First-principles data

## zinc-blende ZnS, titanium in an interstitial position (Ti$_{i}$)
DD-RSH-CAM results
remark: the guest may have taken a host atom's site
shortest Ti–S separation, defect charge 0: 2.45 Å